{"compound": "AuPd7", "space_group": "No. 225", "method": "DFT-r2SCAN", "bare conduction-electron plasma energy Ep [eV]": 6.24, "−ε1/ε2 at 633 nm": 0.84, "solar absorptance at zero transmittance [%]": 26, "VLT (10 nm film) [%]": 24, "absorptive part ε2 of the interband dielectric function averaged from 800 to 2500 nm": 39}